Simulation summary

Crystal & Symmetry & Case & Theory & Remark & Result \\
\hline
triclinic Al5IrNi3Ru & #2 & P-1 ordering, 33% unlike pairs & BEEF-vdW & doubtful: it includes the strain energy of another functional's geometry & relative energy E_rel (reference: Cm ordering) 1.194 meV per atom \\
orthorhombic GeO6Si2 & #21 & (001)-plane biaxial strain: +1.6%, cell clamped out of plane & PET-OMAD-S (machine-learned potential) & - & strain energy per atom 5.568 meV per atom; mean in-plane stress (negative in compression) 3.726 GPa \\